Calculations on the (010) surface of CaRh2B2 in Fddd (6.9 Å film) with PBEsol yield a workfunction of 4.2 eV.
With r2SCAN+SOC, we obtain for the ZrTa3Al2C2 (11-20) surface in P3m1 (4.7 Å thick film) a workfunction of 3.7 eV.
With rev-vdW-DF2, we obtain for the rutile-type tungsten dioxide (101) surface (4.7 Å thick film) a workfunction of 4.2 eV. Experiment gives WO2 (P21/c) a work function of 4.95 eV.
With r2SCAN+SOC, we obtain for the La5YSb6 (010) surface in C2/m (20.4 Å thick film) a workfunction of 3.5 eV.
With PBEsol, we obtain for aluminum on the platinum site (AlPt) in a sheet of HfSnPtS6 (1 out of 4) a workfunction of 6.6 eV.
With r²SCAN, we obtain for the (001) surface of HfFeGe in I4/mmm (13.1 Å film) a workfunction of 3.4 eV.
Calculations on the (100) surface of Sc2MnRh3 in Cmmm (4.4 Å film) with HSEsol (remark: doubtful) yield a workfunction of 4.1 eV.
Calculations on a film with its surfaces parallel to the (100) planes of CaAu2GaAl (film thickness ~8 Å) with HSEsol+SOC yield a workfunction of 4.0 eV.
Calculations on the (001) surface of VIr2 in I41/amd (17.3 Å film) with r²SCAN yield a workfunction of 5.1 eV.
Calculations on the Mg3Y3AuCu2 (10-10) surface in P-62m (19.2 Å thick film) with r²SCAN yield a workfunction of 3.1 eV.
Calculations on the LaAuInGa2 (100) surface in Imm2 (4.3 Å thick film) with PBEsol yield a workfunction of 4.2 eV.
With LDA, we obtain for a film with its surfaces parallel to the (10-10) planes of CoAuSn4 (approx. thickness: 8 Å, orientation: {211} (parent cubic basis), substitution: Bi for outermost Sn) (remark: doubtful: a label or description may not fit the structure that was computed) a workfunction of 4.3 eV.
Calculations on the (001) surface of Te in Pm-3m (13.0 Å film) with HSE06 yield a workfunction of 5.0 eV. As measured, Te (P3121) has a work function of 4.7 eV (contact potential).
With HSE06+D3(BJ), we obtain for a nanosheet of Zr3TaSe8 in R-3m (2 layers thick) a workfunction of 5.0 eV.
With LDA, we obtain for the Fe3Si4 (010) surface in C2/m (9.0 Å thick film) (remark: doubtful) a workfunction of 4.9 eV.
Calculations on the NbRuAu (100) surface in Cmcm (4.6 Å thick film) with PBEsol yield a workfunction of 4.5 eV.